Formula & Space group & System & Theory & Remark & Result \\
\hline
Li2TaNbO6 & C2/m & -2.4% uniaxial strain along [100] & DFT (PBEsol) & doubtful & hole effective mass m$_{h}$* harmonically averaged over directions 1.596 m0 \\
Sc$_{5}$InN$_{6}$ & Cmmm, orthorhombic & (100) biaxial strain, ε = -1% & AM05 & doubtful: the gap is so narrow that the bands may be inverted & hole effective mass m$_{h}$* harmonically averaged over directions 0.331 m0 \\
ScInN$_{2}$ & C2/m, monoclinic & - & DFT (PBEsol) & - & hole effective mass m$_{h}$* harmonically averaged over directions 0.524 m0; energy relative to the Cm ordering -6.931 meV atom⁻¹ \\
cubic perovskite lead metastannate & Pm-3m, cubic & - & DFT-LDA & doubtful & hole effective mass m$_{h}$* harmonically averaged over directions 1.397 m0 \\
Ga$_{3}$AlN$_{4}$ & R-3m, rhombohedral & - & PBE+D4 & doubtful & hole effective mass m$_{h}$* harmonically averaged over directions 0.711 m0 \\
CdB2ZrO6 & R-3 & - & DFT (PBEsol) & - & hole effective mass m$_{h}$* harmonically averaged over directions 1.203 m0 \\
SiO2 & Imma & +1.6% biaxial strain in the (100) plane, other dimensions held & r2SCAN meta-GGA & doubtful & hole effective mass m$_{h}$* harmonically averaged over directions 1.992 m0 \\
YGaN$_{2}$ & P3m1, trigonal & - & r2SCAN meta-GGA & - & hole effective mass m$_{h}$* harmonically averaged over directions 3.760 m0 \\